{"compound": "KZnSF", "space_group": "P63mc", "method": "r2SCAN", "distance to the next valence band [eV]": 0.00}
{"compound": "CsBiSnBr₆", "space_group": "P312", "method": "r2SCAN+rVV10", "distance to the next valence band [eV]": 0.84}